- Ta2CrZn [P4/mmm]: MACE-MPA-0 (machine-learned potential) (remark: without LO-TO splitting) highest optical phonon frequency at Γ 164 cm^-1
- Mo₃Co₃Ru [R3m], at 8 gigapascals: r2SCAN meta-GGA magnetic moment 0.77 μ_B/atom
- ScSb₃Se₄Te₂, freestanding sheet, in-plane uniaxial ε = +3%, ⊥ shortest lattice translation, other dimensions kept constant: LAK m_e* 0.22 mₑ
- HfZrS2Se2 [P1]: r2SCAN+rVV10 calculated electronic band gap 0.91 eV